HISS + transition-state theory with r²SCAN prefactors run on missing oxygen atom in amorphous In-Zn oxide with an In-to-Zn atomic ratio of 1:2, 156-atom sample no. 2 (remark: a learned potential made the glass; not checked against measurements; corrected for the glass's own relaxation) finished: common logarithm of the defect's diffusion coefficient in cm² s⁻¹, charge state +2, 100 °C = -16.5, common logarithm of the defect's diffusion coefficient in cm² s⁻¹, charge state +2, 200 °C = -13.1, common logarithm of the defect's diffusion coefficient in cm² s⁻¹, charge state +2, 300 °C = -11.0, common logarithm of the defect's diffusion coefficient in cm² s⁻¹, charge state +2, 400 °C = -9.4
HISS + transition-state theory with r²SCAN prefactors run on missing oxygen atom in amorphous Ga-Zn oxide with an Ga-to-Zn atomic ratio of 2:1, 168-atom sample no. 4 (remark: a learned potential made the glass; not checked against measurements) finished: common logarithm of the defect's diffusion coefficient in cm² s⁻¹, charge state +2, 100 °C = -21.8, common logarithm of the defect's diffusion coefficient in cm² s⁻¹, charge state +2, 200 °C = -17.5, common logarithm of the defect's diffusion coefficient in cm² s⁻¹, charge state +2, 300 °C = -14.8, common logarithm of the defect's diffusion coefficient in cm² s⁻¹, charge state +2, 400 °C = -12.8
DD-PBE0 + transition-state theory with r²SCAN prefactors run on missing oxygen atom in amorphous In-Ga oxide with an In-to-Ga atomic ratio of 2:1, 180-atom sample no. 6 (remark: a learned potential made the glass; not checked against measurements; corrected for the glass's own relaxation) finished: common logarithm of the defect's diffusion coefficient in cm² s⁻¹, charge state +2, 100 °C = -22.9, common logarithm of the defect's diffusion coefficient in cm² s⁻¹, charge state +2, 200 °C = -18.3, common logarithm of the defect's diffusion coefficient in cm² s⁻¹, charge state +2, 300 °C = -15.3, common logarithm of the defect's diffusion coefficient in cm² s⁻¹, charge state +2, 400 °C = -13.2
r²SCAN + transition-state theory run on H_i in amorphous InGaZnO4 generated with a cooling rate of 270 K/ps, 168-atom sample no. 3 (remark: a learned potential made the glass; the activation energy is too high, to judge by measurements) finished: common logarithm of the defect's diffusion coefficient in cm² s⁻¹, charge state +1, 100 °C = -22.0, common logarithm of the defect's diffusion coefficient in cm² s⁻¹, charge state +1, 200 °C = -17.7, common logarithm of the defect's diffusion coefficient in cm² s⁻¹, charge state +1, 300 °C = -14.8, common logarithm of the defect's diffusion coefficient in cm² s⁻¹, charge state +1, 400 °C = -12.8
HISS + transition-state theory with r²SCAN prefactors run on interstitial H in amorphous Ga-Zn oxide (Ga:Zn = 1:1), 162-atom sample no. 8 (remark: a learned potential made the glass; the activation energy is too high, to judge by measurements) finished: common logarithm of the defect's effective diffusion coefficient in cm² s⁻¹, 100 °C, EF = EC, trapping at charge -1 included = -18.9, common logarithm of the defect's effective diffusion coefficient in cm² s⁻¹, 200 °C, EF = EC, trapping at charge -1 included = -15.1, common logarithm of the defect's effective diffusion coefficient in cm² s⁻¹, 300 °C, EF = EC, trapping at charge -1 included = -12.6, common logarithm of the defect's effective diffusion coefficient in cm² s⁻¹, 400 °C, EF = EC, trapping at charge -1 included = -10.9
r²SCAN + transition-state theory run on an O vacancy in amorphous In-Zn oxide (In:Zn = 2:1), 168-atom sample no. 7 (remark: a learned potential made the glass; not checked against measurements; corrected for the glass's own relaxation) finished: common logarithm of the defect's diffusion coefficient in cm² s⁻¹, charge state +2, 100 °C = -15.7, common logarithm of the defect's diffusion coefficient in cm² s⁻¹, charge state +2, 200 °C = -12.8, common logarithm of the defect's diffusion coefficient in cm² s⁻¹, charge state +2, 300 °C = -10.8, common logarithm of the defect's diffusion coefficient in cm² s⁻¹, charge state +2, 400 °C = -9.5
HISS + transition-state theory with r²SCAN prefactors run on H interstitial in amorphous In-Ga-Zn-O (In:Ga:Zn = 1:3:2), 168-atom sample no. 2 (remark: a learned potential made the glass; the activation energy is too high, to judge by measurements) finished: common logarithm of the defect's diffusion coefficient in cm² s⁻¹, charge state +1, 100 °C = -19.6, common logarithm of the defect's diffusion coefficient in cm² s⁻¹, charge state +1, 200 °C = -15.6, common logarithm of the defect's diffusion coefficient in cm² s⁻¹, charge state +1, 300 °C = -13.0, common logarithm of the defect's diffusion coefficient in cm² s⁻¹, charge state +1, 400 °C = -11.2
DD-PBE0 + transition-state theory with r²SCAN prefactors run on missing oxygen atom in amorphous In-Ga oxide with an In-to-Ga atomic ratio of 1:5, 180-atom sample no. 1 (remark: a learned potential made the glass; not checked against measurements) finished: common logarithm of the defect's diffusion coefficient in cm² s⁻¹, charge state +2, 100 °C = -23.6, common logarithm of the defect's diffusion coefficient in cm² s⁻¹, charge state +2, 200 °C = -19.0, common logarithm of the defect's diffusion coefficient in cm² s⁻¹, charge state +2, 300 °C = -15.9, common logarithm of the defect's diffusion coefficient in cm² s⁻¹, charge state +2, 400 °C = -13.8
HSE06 (relaxed in HSE06) + transition-state theory with r²SCAN prefactors run on V_O defect in amorphous In-Ga-Zn oxide, In/Ga/Zn = 3/1/1, 168-atom sample no. 3 (remark: a learned potential made the glass; not checked against measurements; the highest saddle's energy is only estimated) finished: common logarithm of the defect's effective diffusion coefficient in cm² s⁻¹, 100 °C, EF = EC, trapping at charge 0 included = -19.6, common logarithm of the defect's effective diffusion coefficient in cm² s⁻¹, 200 °C, EF = EC, trapping at charge 0 included = -15.7, common logarithm of the defect's effective diffusion coefficient in cm² s⁻¹, 300 °C, EF = EC, trapping at charge 0 included = -13.2, common logarithm of the defect's effective diffusion coefficient in cm² s⁻¹, 400 °C, EF = EC, trapping at charge 0 included = -11.5
HSE06 + transition-state theory with r²SCAN prefactors run on H interstitial in amorphous In-Ga-Zn-O (In:Ga:Zn = 2:1:1), 171-atom sample no. 2 (remark: a learned potential made the glass; the activation energy is too high, to judge by measurements) finished: common logarithm of the defect's diffusion coefficient in cm² s⁻¹, charge state +1, 100 °C = -17.5, common logarithm of the defect's diffusion coefficient in cm² s⁻¹, charge state +1, 200 °C = -14.2, common logarithm of the defect's diffusion coefficient in cm² s⁻¹, charge state +1, 300 °C = -12.0, common logarithm of the defect's diffusion coefficient in cm² s⁻¹, charge state +1, 400 °C = -10.5
HISS + transition-state theory with r²SCAN prefactors run on V_O defect in amorphous In-Ga-Zn oxide, In/Ga/Zn = 4/2/3, 168-atom sample no. 3 (remark: a learned potential made the glass; not checked against measurements; corrected for the glass's own relaxation) finished: common logarithm of the defect's diffusion coefficient in cm² s⁻¹, charge state +2, 100 °C = -24.8, common logarithm of the defect's diffusion coefficient in cm² s⁻¹, charge state +2, 200 °C = -19.7, common logarithm of the defect's diffusion coefficient in cm² s⁻¹, charge state +2, 300 °C = -16.4, common logarithm of the defect's diffusion coefficient in cm² s⁻¹, charge state +2, 400 °C = -14.1
HSE06 + transition-state theory with r²SCAN prefactors run on H interstitial in amorphous In-Sn-Zn-O (In:Sn:Zn = 3:1:2), 145-atom sample no. 4 (remark: a learned potential made the glass; the activation energy is too high, to judge by measurements) finished: common logarithm of the defect's diffusion coefficient in cm² s⁻¹, charge state +1, 100 °C = -16.7, common logarithm of the defect's diffusion coefficient in cm² s⁻¹, charge state +1, 200 °C = -13.6, common logarithm of the defect's diffusion coefficient in cm² s⁻¹, charge state +1, 300 °C = -11.6, common logarithm of the defect's diffusion coefficient in cm² s⁻¹, charge state +1, 400 °C = -10.2
HSE06 + transition-state theory with r²SCAN prefactors run on interstitial H in amorphous In-Zn oxide (In:Zn = 1:5), 150-atom sample no. 1 (remark: a learned potential made the glass; the activation energy is too high, to judge by measurements) finished: common logarithm of the defect's diffusion coefficient in cm² s⁻¹, charge state +1, 100 °C = -17.8, common logarithm of the defect's diffusion coefficient in cm² s⁻¹, charge state +1, 200 °C = -14.2, common logarithm of the defect's diffusion coefficient in cm² s⁻¹, charge state +1, 300 °C = -11.9, common logarithm of the defect's diffusion coefficient in cm² s⁻¹, charge state +1, 400 °C = -10.3
HSE06 (relaxed in HSE06) + transition-state theory with r²SCAN prefactors run on a-Ga2O3:H_i, 180-atom sample no. 7 (remark: a learned potential made the glass; the activation energy is too high, to judge by measurements) finished: common logarithm of the defect's effective diffusion coefficient in cm² s⁻¹, 100 °C, EF = EC, trapping at charge -1 included = -22.2, common logarithm of the defect's effective diffusion coefficient in cm² s⁻¹, 200 °C, EF = EC, trapping at charge -1 included = -17.8, common logarithm of the defect's effective diffusion coefficient in cm² s⁻¹, 300 °C, EF = EC, trapping at charge -1 included = -14.9, common logarithm of the defect's effective diffusion coefficient in cm² s⁻¹, 400 °C, EF = EC, trapping at charge -1 included = -12.8
r²SCAN + transition-state theory run on an O vacancy in amorphous In-Ga oxide (In:Ga = 1:1), 180-atom sample no. 8 (remark: a learned potential made the glass; not checked against measurements) finished: common logarithm of the defect's effective diffusion coefficient in cm² s⁻¹, 100 °C, EF = EC, trapping at charge 0 included = -21.9, common logarithm of the defect's effective diffusion coefficient in cm² s⁻¹, 200 °C, EF = EC, trapping at charge 0 included = -17.4, common logarithm of the defect's effective diffusion coefficient in cm² s⁻¹, 300 °C, EF = EC, trapping at charge 0 included = -14.6, common logarithm of the defect's effective diffusion coefficient in cm² s⁻¹, 400 °C, EF = EC, trapping at charge 0 included = -12.7
HSE06 (relaxed in HSE06) + transition-state theory with r²SCAN prefactors run on V_O defect in amorphous In-Ga-Zn oxide, In/Ga/Zn = 1/1/4, 156-atom sample no. 3 (remark: a learned potential made the glass; not checked against measurements; the highest saddle's energy is only estimated) finished: common logarithm of the defect's effective diffusion coefficient in cm² s⁻¹, 100 °C, EF = EC, trapping at charge 0 included = -21.3, common logarithm of the defect's effective diffusion coefficient in cm² s⁻¹, 200 °C, EF = EC, trapping at charge 0 included = -16.9, common logarithm of the defect's effective diffusion coefficient in cm² s⁻¹, 300 °C, EF = EC, trapping at charge 0 included = -14.1, common logarithm of the defect's effective diffusion coefficient in cm² s⁻¹, 400 °C, EF = EC, trapping at charge 0 included = -12.2
HISS + transition-state theory with r²SCAN prefactors run on an O vacancy in amorphous In-Ga-Zn oxide (In:Ga:Zn = 2:1:3), 162-atom sample no. 3 (remark: a learned potential made the glass; not checked against measurements; a lower path may be missing) finished: common logarithm of the defect's diffusion coefficient in cm² s⁻¹, charge state +2, 100 °C = -21.5, common logarithm of the defect's diffusion coefficient in cm² s⁻¹, charge state +2, 200 °C = -17.3, common logarithm of the defect's diffusion coefficient in cm² s⁻¹, charge state +2, 300 °C = -14.5, common logarithm of the defect's diffusion coefficient in cm² s⁻¹, charge state +2, 400 °C = -12.6
HSE06 + transition-state theory with r²SCAN prefactors run on V_O defect in amorphous In-Ga-Zn oxide, In/Ga/Zn = 1/3/6, mean over samples (remark: a learned potential made the glass; not checked against measurements) finished: common logarithm of the defect's diffusion coefficient in cm² s⁻¹, charge state +2, 100 °C = -21.8, common logarithm of the defect's diffusion coefficient in cm² s⁻¹, charge state +2, 200 °C = -17.5, common logarithm of the defect's diffusion coefficient in cm² s⁻¹, charge state +2, 300 °C = -14.7, common logarithm of the defect's diffusion coefficient in cm² s⁻¹, charge state +2, 400 °C = -12.7
HSE06 + transition-state theory with r²SCAN prefactors run on interstitial H in amorphous Ga-Zn oxide (Ga:Zn = 1:5), 150-atom sample no. 2 (remark: a learned potential made the glass; the activation energy is too high, to judge by measurements) finished: common logarithm of the defect's diffusion coefficient in cm² s⁻¹, charge state +1, 100 °C = -18.3, common logarithm of the defect's diffusion coefficient in cm² s⁻¹, charge state +1, 200 °C = -14.7, common logarithm of the defect's diffusion coefficient in cm² s⁻¹, charge state +1, 300 °C = -12.4, common logarithm of the defect's diffusion coefficient in cm² s⁻¹, charge state +1, 400 °C = -10.7
HSE06 (relaxed in HSE06) + transition-state theory with r²SCAN prefactors run on missing oxygen atom in amorphous Ga-Zn oxide with an Ga-to-Zn atomic ratio of 5:1, mean over samples (remark: a learned potential made the glass; not checked against measurements) finished: common logarithm of the defect's effective diffusion coefficient in cm² s⁻¹, 100 °C, EF = EC, trapping at charge 0 included = -33.0, common logarithm of the defect's effective diffusion coefficient in cm² s⁻¹, 200 °C, EF = EC, trapping at charge 0 included = -26.1, common logarithm of the defect's effective diffusion coefficient in cm² s⁻¹, 300 °C, EF = EC, trapping at charge 0 included = -21.6, common logarithm of the defect's effective diffusion coefficient in cm² s⁻¹, 400 °C, EF = EC, trapping at charge 0 included = -18.4
HSE06 + transition-state theory with r²SCAN prefactors run on H interstitial in amorphous In-Ga-Zn-O (In:Ga:Zn = 1:4:1), 174-atom sample no. 5 (remark: a learned potential made the glass; the activation energy is too high, to judge by measurements) finished: common logarithm of the defect's diffusion coefficient in cm² s⁻¹, charge state +1, 100 °C = -21.7, common logarithm of the defect's diffusion coefficient in cm² s⁻¹, charge state +1, 200 °C = -17.2, common logarithm of the defect's diffusion coefficient in cm² s⁻¹, charge state +1, 300 °C = -14.3, common logarithm of the defect's diffusion coefficient in cm² s⁻¹, charge state +1, 400 °C = -12.3
DD-PBE0 + transition-state theory with r²SCAN prefactors run on missing oxygen atom in amorphous In-Zn oxide with an In-to-Zn atomic ratio of 1:3, mean over samples (remark: a learned potential made the glass; not checked against measurements) finished: common logarithm of the defect's effective diffusion coefficient in cm² s⁻¹, 100 °C, EF = EC, trapping at charge 0 included = -19.7, common logarithm of the defect's effective diffusion coefficient in cm² s⁻¹, 200 °C, EF = EC, trapping at charge 0 included = -15.7, common logarithm of the defect's effective diffusion coefficient in cm² s⁻¹, 300 °C, EF = EC, trapping at charge 0 included = -13.0, common logarithm of the defect's effective diffusion coefficient in cm² s⁻¹, 400 °C, EF = EC, trapping at charge 0 included = -11.3
HISS + transition-state theory with r²SCAN prefactors run on interstitial H in amorphous In-Ga-Zn oxide (In:Ga:Zn = 1:1:2), 162-atom sample no. 4 (remark: a learned potential made the glass; the activation energy is too high, to judge by measurements) finished: common logarithm of the defect's effective diffusion coefficient in cm² s⁻¹, 400 °C, EF = EC, trapping at charge -1 included = -13.1
DD-PBE0 + transition-state theory with r²SCAN prefactors run on missing oxygen atom in amorphous In-Zn oxide with an In-to-Zn atomic ratio of 5:1, 174-atom sample no. 4 (remark: a learned potential made the glass; not checked against measurements; corrected for the glass's own relaxation) finished: common logarithm of the defect's diffusion coefficient in cm² s⁻¹, charge state +2, 100 °C = -18.1, common logarithm of the defect's diffusion coefficient in cm² s⁻¹, charge state +2, 200 °C = -14.8, common logarithm of the defect's diffusion coefficient in cm² s⁻¹, charge state +2, 300 °C = -12.6, common logarithm of the defect's diffusion coefficient in cm² s⁻¹, charge state +2, 400 °C = -11.1
HISS + transition-state theory with r²SCAN prefactors run on missing oxygen atom in amorphous In-Ga oxide with an In-to-Ga atomic ratio of 1:2, 180-atom sample no. 1 (remark: a learned potential made the glass; not checked against measurements; a lower path may be missing) finished: common logarithm of the defect's diffusion coefficient in cm² s⁻¹, charge state +2, 100 °C = -21.6, common logarithm of the defect's diffusion coefficient in cm² s⁻¹, charge state +2, 200 °C = -17.0, common logarithm of the defect's diffusion coefficient in cm² s⁻¹, charge state +2, 300 °C = -13.9, common logarithm of the defect's diffusion coefficient in cm² s⁻¹, charge state +2, 400 °C = -11.8
HSE06 (relaxed in HSE06) + transition-state theory with r²SCAN prefactors run on an O vacancy in amorphous In-Ga-Zn oxide (In:Ga:Zn = 5:1:3), 168-atom sample no. 5 (remark: a learned potential made the glass; not checked against measurements) finished: common logarithm of the defect's diffusion coefficient in cm² s⁻¹, charge state +2, 100 °C = -20.3, common logarithm of the defect's diffusion coefficient in cm² s⁻¹, charge state +2, 200 °C = -16.2, common logarithm of the defect's diffusion coefficient in cm² s⁻¹, charge state +2, 300 °C = -13.5, common logarithm of the defect's diffusion coefficient in cm² s⁻¹, charge state +2, 400 °C = -11.7
HSE06 (relaxed in HSE06) + transition-state theory with r²SCAN prefactors run on H interstitial in amorphous In-Ga-Zn-O (In:Ga:Zn = 10:1:1), 177-atom sample no. 2 (remark: a learned potential made the glass; the activation energy is too high, to judge by measurements) finished: common logarithm of the defect's diffusion coefficient in cm² s⁻¹, charge state +1, 100 °C = -21.6, common logarithm of the defect's diffusion coefficient in cm² s⁻¹, charge state +1, 200 °C = -16.9, common logarithm of the defect's diffusion coefficient in cm² s⁻¹, charge state +1, 300 °C = -13.9, common logarithm of the defect's diffusion coefficient in cm² s⁻¹, charge state +1, 400 °C = -11.8
r²SCAN + transition-state theory run on V_O defect in amorphous In-Ga-Zn oxide, In/Ga/Zn = 3/2/1, 174-atom sample no. 6 (remark: a learned potential made the glass; not checked against measurements) finished: common logarithm of the defect's diffusion coefficient in cm² s⁻¹, charge state +2, 100 °C = -16.9, common logarithm of the defect's diffusion coefficient in cm² s⁻¹, charge state +2, 200 °C = -13.4, common logarithm of the defect's diffusion coefficient in cm² s⁻¹, charge state +2, 300 °C = -11.1, common logarithm of the defect's diffusion coefficient in cm² s⁻¹, charge state +2, 400 °C = -9.5
r²SCAN + transition-state theory run on missing oxygen atom in amorphous Ga-Zn oxide with an Ga-to-Zn atomic ratio of 1:2, 156-atom sample no. 7 (remark: a learned potential made the glass; not checked against measurements; corrected for the glass's own relaxation) finished: common logarithm of the defect's diffusion coefficient in cm² s⁻¹, charge state +2, 100 °C = -18.6, common logarithm of the defect's diffusion coefficient in cm² s⁻¹, charge state +2, 200 °C = -14.8, common logarithm of the defect's diffusion coefficient in cm² s⁻¹, charge state +2, 300 °C = -12.4, common logarithm of the defect's diffusion coefficient in cm² s⁻¹, charge state +2, 400 °C = -10.6
r²SCAN + transition-state theory run on oxygen vacancy in amorphous In2O3, 180-atom sample no. 4 (remark: a learned potential made the glass; not checked against measurements) finished: common logarithm of the defect's diffusion coefficient in cm² s⁻¹, charge state +2, 100 °C = -13.7, common logarithm of the defect's diffusion coefficient in cm² s⁻¹, charge state +2, 200 °C = -11.1, common logarithm of the defect's diffusion coefficient in cm² s⁻¹, charge state +2, 300 °C = -9.5, common logarithm of the defect's diffusion coefficient in cm² s⁻¹, charge state +2, 400 °C = -8.5
HSE06 (relaxed in HSE06) + transition-state theory with r²SCAN prefactors run on H_i defect in amorphous In-Zn oxide, cation ratio In:Zn = 1:1, 162-atom sample no. 1 (remark: a learned potential made the glass; the activation energy is too high, to judge by measurements) finished: common logarithm of the defect's diffusion coefficient in cm² s⁻¹, charge state +1, 100 °C = -16.8, common logarithm of the defect's diffusion coefficient in cm² s⁻¹, charge state +1, 200 °C = -13.7, common logarithm of the defect's diffusion coefficient in cm² s⁻¹, charge state +1, 300 °C = -11.6, common logarithm of the defect's diffusion coefficient in cm² s⁻¹, charge state +1, 400 °C = -10.2